1. ScPdP (P-62m): HSE06 calculated band gap 0.0 eV
2. Na2TlLaCl6 (R3): HSE06 calculated band gap 5.5 eV
3. K2ZnO2 (No. 72): GW (G0W0@r2SCAN) calculated band gap 4.5 eV
4. Sc10Sb3Te3 (P-62m): r2SCAN calculated band gap 0.0 eV